First-principles data

DFT-HSE06 gives V_O with NH added, near the amorphous La₂O₃/amorphous SiO₂ interface (0.5 Å into the amorphous La2O3 from interface 1) (remark: one site in one model; the glass itself may hold the carrier; the passivant doesn't stay bonded at the defect; includes a wider rearrangement of the stack; its depth differs with its charge; this method missed its lab check) a (0/-2) charge transition level above the VBM of amorphous La₂O₃ of 4.13 eV.
DFT-HSE06 gives an O vacancy with added 2 H near the interface of amorphous La2O3 on amorphous HfO2 (0.5 Å into the amorphous HfO2 from interface 1) (remark: one site in one model; a metastable level; its depth differs with its charge; this method missed its lab check) a (+1/0) charge transition level above the VBM of amorphous La₂O₃ of 1.98 eV.